gaseous SnCl3(NEtMe), name: trichloro(ethylmethylamido)tin | binary-encounter-Bethe (BEB) theory on G0W0 levels//ωB97X-D3(BJ) (remark: not checked against measurements) | electron energy at the peak of the ionisation cross section: 70 eV
B1 MgO, hafnium atom occupying a magnesium lattice site (Hf_Mg), total spin moment of 0 μB in the +2 charge state and 1 μB in the +1 charge state | HISS (remark: such values missed their lab check) | Franck–Condon relaxation energy in charge state +2 after a vertical transition from charge state +1: 1.36 eV | Huang–Rhys factor for lattice relaxation after the charge-state change +1 → +2, evaluated in charge state +2: 16 | ħω_eff, charge state q = +2, along the +2/+1 configuration coordinate: 81 meV | Franck–Condon relaxation energy in charge state +1 after a vertical transition from charge state +2: 1.36 eV | Huang–Rhys factor for lattice relaxation after the charge-state change +2 → +1, evaluated in charge state +1: 17 | ħω_eff, charge state q = +1, along the +2/+1 configuration coordinate: 78 meV
amorphous In-Ga-Zn oxide (In:Ga:Zn = 1:2:1), O atom (neighbours In at 2.12 Å (which has 5 O), In at 2.18 Å (5 O), In at 2.19 Å (5 O), In at 2.23 Å (6 O); 2.71 Å from the defect) at an O vacancy (charge +2; the missing O was bonded to 2 In, 1 Ga and 1 Zn; nearest metals In at 2.3 Å, In at 2.5 Å, Ga at 2.5 Å, Zn at 2.5 Å and In at 3.3 Å) | HSE06 ΔSCF on r²SCAN geometries (remark: not checked against measurements; a learned potential made the glass; without the cell's charged background, about 0.2 eV higher per unit of positive charge) | O 1s core-level binding energy shift relative to the O average in the defect-free film: 0.33 eV
reaction NiCp(NO)* → Ni(NO)* + (Cp)* on Ni/Si-terminated NiSi(111) precovered with 2.6 H per nm², slab cell with a surface area of 1.16 nm² | optB88-vdW//rev-vdW-DF2 (remark: the same calculation in rev-vdW-DF2 missed its lab check on clean surfaces' barriers; DFT didn't follow the whole path) | E_a from the adsorbed reactant: 0.96 eV | apparent activation barrier, referenced to the gas-phase reactant: -1.41 eV | coverage-induced shift of the transition-state energy from its clean-surface value, both relative to the gas phase: 0.27 eV
bare monoclinic ZrO2(001), ordered monolayer of the carboxylic acid C5H10O2 (R-COOH → RCOO* + H*, R = butyl, H* on a surface anion) | optB88-vdW on rev-vdW-DF2 geometries (remark: not checked against measurements; the surface may rebuild to a lower form; a small difference, which magnifies errors; at one density or more, includes a rearrangement of the surface) | ΔE per added molecule (2.48 → 3.73 molecules/nm², ΔE < 0 favorable): -2.3 eV
gaseous Mn(OH)2, name: dihydroxomanganese | binary-encounter-Bethe (BEB) theory on G0W0 levels//ωB97X-D3(BJ) (remark: not checked against measurements) | total electron-impact ionization cross section at 70 eV: 7.92 Å² | total electron-impact ionization cross section at 100 eV: 8.13 Å² | total electron-impact ionization cross section at 200 eV: 7.12 Å² | total electron-impact ionization cross section at 500 eV: 4.59 Å² | total electron-impact ionization cross section at 1000 eV: 2.90 Å²
a shorted capacitor of wurtzite ZnO (0001) between IrAl(110) electrodes, 8 cation planes thick, CsCl-type IrAl strained to fit the film, abrupt single-domain model, planes counted from the interface that the polarization points away from | r²SCAN+rVV10 (remark: not checked against measurements; the electrode is strained by up to 6.5%; an electrode reconstructed) | avg. cation Bader charge, cation plane no. 1: 1.24 e | avg. cation Bader charge, cation plane no. 2: 1.26 e | avg. cation Bader charge, cation plane no. 3: 1.27 e | avg. cation Bader charge, cation plane no. 4: 1.27 e | avg. cation Bader charge, cation plane no. 5: 1.27 e | avg. cation Bader charge, cation plane no. 6: 1.27 e
fcc Cu symmetric tilt Σ5 (310)/[001] GB with Be solute, A = 0.81 nm² per solute | r²SCAN (remark: this method missed its lab check) | minimum segregation energy over all sites, relative to a substitutional site in bulk Cu (negative if bound): -0.51 eV
gaseous GeMe2(NMe2), name: (dimethylamido)dimethylgermanium | G0W0@ωB97X-D3(BJ)//ωB97X-D3(BJ) (remark: not checked against measurements) | vertical ionization energy from occupied level 1 (counted from the HOMO, degenerate levels as one): 6.9 eV | vertical ionization energy from occupied level 2 (counted from the HOMO, degenerate levels as one): 8.4 eV | vertical ionization energy from occupied level 3 (counted from the HOMO, degenerate levels as one): 9.3 eV | vertical ionization energy from occupied level 4 (counted from the HOMO, degenerate levels as one): 10.4 eV | vertical ionization energy from occupied level 5 (counted from the HOMO, degenerate levels as one): 10.7 eV | vertical ionization energy from occupied level 6 (counted from the HOMO, degenerate levels as one): 11.2 eV
Ga₂O₃ in the amorphous phase, O vacancy holding one H (charge 0; as H on metal; the missing O was bonded to 3 Ga; nearest metals Ga at 1.6 Å, Ga at 1.8 Å, Ga at 2.3 Å, Ga at 3.3 Å and Ga at 3.7 Å) | HSE06 on r²SCAN geometries (remark: not checked against measurements; a learned potential made the glass; this form is never the stable one in HSE06) | rms width of the whole ESR spectrum from In, Ga and H hyperfine coupling: 119.4 mT | rms width of the whole ESR spectrum from In, Ga and H hyperfine coupling with the dominant nucleus omitted: 7.2 mT | participation ratio (PR) of the spin density as a fraction of a roughly 180-atom cell: 0.024
bare α-Al₂O₃(0001) treated so that O is replaced by 2 F (10.2 per nm²), recoil ejection of AlF from the surface, outward-normal kick to the whole AlF group incl. shared ligands, 1 Al-O, 3 Al-F and 1 F-Al bonds to the surface, Al 2.74 Å below the highest atom, 1.37 nm² cell, 0 K, one trajectory, 19.17 eV recoil, departing fragment = kicked atoms plus ligands that stayed on them, minus any that broke away | r²SCAN molecular dynamics | F_restore on the departing fragment, t = 72.32 fs: 3.98 eV/Å | F_restore on the departing fragment, t = 113.93 fs: -0.24 eV/Å | F_restore on the departing fragment, t = 163.69 fs: -4.07 eV/Å | F_restore on the departing fragment, t = 218.76 fs: 2.13 eV/Å | F_restore on the departing fragment, t = 293.63 fs: 0.14 eV/Å
ordered Ga₀.₁₂₅Al₀.₈₇₅N in No. 8, rhenium atom occupying a gallium lattice site (Re_Ga), ordered alloy | r²SCAN (remark: the spin is unsure) | number of unpaired spins in charge state +4: 0.0 | number of unpaired spins in charge state +3: 1 | number of unpaired spins in charge state +2: 2 | number of unpaired spins in charge state +1: 1 | number of unpaired spins in charge state 0: 0.0 | number of unpaired spins in charge state -1: 5
hexagonal BN, defect pair of a beryllium atom occupying a boron lattice site and an oxygen atom occupying a nitrogen lattice site (Be_B–O_N), at the measured lattice, charge 0, atom: O with 2 B at 1.44 Å and 1 Be at 1.58 Å, part of the defect | HSE06 ΔSCF on r²SCAN geometries (remark: such values missed their lab check) | O 1s XPS chemical shift vs. O on the N site (q = +1): -2.07 eV
amorphous Ga-Zn oxide (Ga:Zn = 5:1), H atom (neighbours Ga at 1.59 Å (which has 3 O), Ga at 1.78 Å (4 O); nearest O at 2.31 and 2.48 Å) at an O vacancy holding two H (charge 0; as two H on metals; the missing O was bonded to 3 Ga; nearest metals Ga at 1.7 Å, Ga at 1.9 Å, Ga at 2.0 Å, Ga at 3.2 Å and Zn at 3.2 Å) | r²SCAN (remark: such values missed their lab check, which had only other elements; a learned potential made the glass; includes a lasting rearrangement of the glass) | ²H C_Q: 0.102 MHz | EFG asymmetry parameter η: 0.12
a single C adatom on bare ZrN(100) | r²SCAN+rVV10 (remark: the program warned about an electronic state) | distance to the closest Zr atom at the transition state for the easiest surface hop: 2.14 angstrom | height above the topmost atom of the clean surface at the saddle point of the lowest-barrier hop: 1.45 angstrom | net atomic charge from Bader analysis at the saddle of the easiest hop: -1.01 e | magnitude of the adatom's Hirshfeld spin moment at the transition state of the lowest-barrier hop: 0.00 μB
near-interface Pt–H complex (Pt on the Si site) in SiO₂/Si(001), at a depth of 3.6 Å in the Si from interface 1 | r²SCAN (remark: one site in one model; not checked against measurements) | H binding energy at fixed charge state q = +1 (free-atom reference, positive = bound): 2.48 eV | H binding energy at fixed charge state q = 0 (free-atom reference, positive = bound): 2.30 eV | H binding energy at fixed charge state q = -1 (free-atom reference, positive = bound): 2.50 eV | H binding energy at fixed charge state q = -2 (free-atom reference, positive = bound): 2.39 eV | E_bind (isolated H atom reference, E_F = E_VBM(Si), > 0 if bound): 2.35 eV | E_b vs. free H atom (E_F at Si midgap, positive if bound): 2.30 eV
the reaction CNH2* → NH2* + C* on Al-terminated Ni2Al3(10-11) | rev-vdW-DF2 | C-N bond length in the transition state (breaking bond): 2.12 angstrom | absolute value of the transition-state imaginary frequency, frozen slab: 345 cm^-1 | Q_ads^TS (Bader, net): -2.78 e | zero-point energy correction to the forward activation energy: -0.09 eV
TiCpCl3 adsorbed on Al-terminated γ-TiAl(110) precovered with 7.3 Cl per nm², slab cell with a surface area of 1.37 nm² | rev-vdW-DF2 (remark: this method missed its lab check on clean surfaces; the surface itself rearranges; the layer rearranges into a lower form than its reference; the search may have missed a lower arrangement of the layer; may include a further rebuilding of the surface; the layer is metastable) | adsorption energy ΔE_ads (exothermic negative): -1.09 eV | adsorption energy penalty vs. the clean surface (positive = weaker binding): -0.16 eV
Br-terminated Ge(100)-(2×1) (one Br per dimer atom), etch step (*Ge)2(*GeBr)GeBr + H2O(g) + H2O(g) → (*Ge)2(*GeBr)Ge(OH) + HBr(g) + H2O(g) (H2O replacing Br, with a second H2O as the proton's relay), A_cell = 1.28 nm² | transition-state theory on HSE06-D3(BJ)//r²SCAN+rVV10 (remark: r2SCAN+rVV10 missed its lab check on barriers; the products lie above the transition state; the saddle may be that of another motion) | decadic logarithm of the barrier-crossing rate constant in s⁻¹ from the adsorbed state at 25 °C: -7.1 | decadic logarithm of the barrier-crossing rate constant in s⁻¹ from the adsorbed state at 250 °C: 0.7 | decadic logarithm of the barrier-crossing rate constant in s⁻¹ from the adsorbed state at 600 °C: 4.7
a-InGaO (In:Ga = 1:1), Ga atom (with a share of the trapped electrons; neighbours O at 1.90, 1.90, 1.93 and 1.95 Å; nearest metal In at 2.96 Å; 1.85 Å from the defect) at an O vacancy (charge 0; the missing O was bonded to 3 In and 1 Ga; nearest metals In at 1.7 Å, Ga at 1.8 Å, In at 2.2 Å, In at 2.6 Å and Ga at 3.0 Å) | HSE06 on r²SCAN geometries (remark: such values missed their lab check; a learned potential made the glass) | ⁷¹Ga quadrupolar coupling constant C_Q: -9.8 MHz | EFG asymmetry parameter η: 0.65
zincite (ZnO), defect pair of a copper atom occupying a zinc lattice site and an indium atom occupying a zinc lattice site (Cu_Zn–In_Zn), minimum-energy configuration at every charge state | HSEsol (remark: not checked against measurements) | relaxation volume of the defect with charge 0: 7.5 Å³ | strain derivative of the formation energy in charge state 0 under tensile biaxial strain in the (001) plane: -123 meV/% | dE_f/dε for uniaxial stress ∥ [100] (ε > 0 in tension, q = 0, min. over orientations): -45 meV/% | maximum ∂E_form/∂ε over orientations, uniaxial tension along [100] with lateral relaxation, charge state 0: -28 meV/%
gas-phase dissociative ionization e⁻ + MoCp(OH)2 → Mo(OH)2⁺ + Cp + 2 e⁻ | CCSD(T)//ωB97X-D3(BJ) (remark: not checked against measurements; a ground state's spin is unsure) | thermochemical onset at 0 K: 10.69 eV
diamond cubic Si, strontium substitutional (Sr_Si), off-site Sr, q = +1, total spin moment 1 μ_B | r²SCAN + T-matrix (remark: not checked against measurements; leaves out scattering by the defect's spin or reorientation; rough, as its spin state depends on the k-points; rough, as an atom is too loosely held to be harmonic) | frequency of the lowest phonon-scattering resonance, sharp or broad, determined from scattering phase shifts: 1.2 THz
outdiffusion of atomic sulfur at the silicon/titanium-terminated TiSi(210) surface, axes b < c < a, 1.0 S atoms/nm², from its most stable site up to 2.15 Å deep to that on the surface | rev-vdW-DF2 (remark: not checked against measurements; metastable, as a structure with a displaced host atom lies over 1 eV lower; the saddle leads to a state with a displaced host atom) | ZPE-uncorrected overall barrier: 0.20 eV | ZPE correction to the activation energy: -0.02 eV | frequency factor at 300 °C: 6.7e+12 s⁻¹
amorphous SiO2 on monolayer MoS2, Si atom (bonded to 4 O at 1.55 to 1.66 Å; 1.6 Å from the defect's centre; 2.4 Å into the amorphous SiO2 from the interface) at an O dangling bond (backed by one Si) (charge -1; 1.5 Å into the amorphous SiO2 from the interface) in a stack | HSE06 ΔSCF on HSE06+D3(BJ) geometries (remark: atoms' shifts narrowly missed their lab check; one small model of the interface; the frozen core made Si's shifts 12% too large in test molecules) | Si 2p core-level shift (CLS) referenced to the same atom in the defect-free cell: -2.24 eV
amorphous In-Ga-Zn-O (In:Ga:Zn = 2:1:1), H atom (neighbours Zn at 1.84 Å (which has 4 O), Ga at 1.86 Å (4 O), In at 1.97 Å (5 O); nearest O at 2.46 and 2.58 Å) at an O vacancy holding one H (charge +1; as H on metal; the missing O was bonded to 1 In, 2 Ga and 1 Zn; nearest metals Ga at 1.8 Å, Zn at 1.8 Å, In at 2.2 Å, Ga at 2.9 Å and In at 3.7 Å) | r²SCAN (remark: such values missed their lab check, which had only other elements; a learned potential made the glass) | ²H C_Q: -0.033 MHz | EFG asymmetry parameter η: 0.64
beta-Si₃N₄ in No. 176, defect pair of a carbon atom occupying a silicon lattice site and a carbon atom occupying a silicon lattice site (C_Si–C_Si), μ_tot(q = 0) = 0 μB, μ_tot(q = -1) = 1 μB, q = 0 in a metastable atomic configuration | DD-r²SCAN (remark: one charge is never the lowest (negative U); the pair isn't bound at some charges) | total mass-weighted distortion ΔQ (0/-1): 0.95 amu^½ Å | maximum atomic displacement between charge states 0 and -1: 0.13 angstrom
Ni(iPr-DAD)2/SiH₃N(CH₃)₂ thermal ALD of NiSi₂ on Si-terminated NiSi₂(111), doses: 10 Pa for 2 s then 100 Pa for 10 s, with 5 s purges, iPr-dad: 1,4-diisopropyl-1,4-diazabutadiene | a mean-field microkinetic model on r²SCAN+rVV10//rev-vdW-DF2 (worse than guessing on published processes) (remark: this model missed its lab check; growth from the precursor alone may be false; the model has no sink for the precursor's carbon, so any that stays limits growth; no growth of NiSi2, with solid SiC favoured; that may be false, as this functional puts deposition too far uphill) | net Ni GPC at 300 °C: 0.00 atoms/nm² | net Si GPC at 300 °C: 0.00 atoms/nm²
interstitial O in amorphous In-Ga-Zn oxide (In:Ga:Zn = 2:1:2), mean over sites | HSE06 (remark: a learned potential made the glass; not checked against measurements; it may sooner change its charge at most sites; a lower hop is often missed) | lowest single-hop barrier (charge 0, the O-O bond passes to another pair of O): 1.43 eV
Ta in No. 136, interstitial silver diffusion | RPBE on r²SCAN geometries (remark: the same calculation in r2SCAN missed its lab check; a lower path may be missing) | maximum saddle-point energy along the path, referenced to the guest atom on a substitutional site: 4.58 eV
reaction Al(CH3)2(Cp)* → Al(CH3)2* + (Cp)* on Al-terminated NiAl(100) | optB88-vdW//rev-vdW-DF2 (remark: the same calculation in rev-vdW-DF2 missed its lab check; an adsorbate's ring lies on the surface, and has nearly left its metal; no saddle was found on the path) | top of the proposed energy profile, referenced to the adsorbed reactant: 0.19 eV
[Pt(CH₃N₅)(OH)(H₂O)₂]⁺(aq) = [Pt(CH₂N₅)(OH)(H₂O)₂](aq) + H⁺(aq), ligand, in any protonation state: 5-aminotetrazolate | DLPNO-CCSD(T)/CBS//B3LYP-D4 plus ωB97M-V/SMD solvation with no outer waters and a literature proton hydration energy (remark: the same calculation in ωB97M-V/SMD missed its lab check; the method's mean absolute error on like measurements is 4.4 log units) | pKa (25 °C): 2.6